Simulation summary

HSE06 on r²SCAN geometries run on amorphous Ga-Zn-O with Ga:Zn = 1:2, Zn atom (bonded to 4 O; 3.62 Å from the defect) at an O vacancy (charge +2; the missing O was bonded to 3 Zn; nearest metals Zn at 2.1 Å, Zn at 2.7 Å, Zn at 2.7 Å, Ga at 3.2 Å and Zn at 3.3 Å) (remark: such values missed their lab check; a learned potential made the glass; includes a lasting rearrangement of the glass) finished: C_Q(⁶⁷Zn) = 25.4 MHz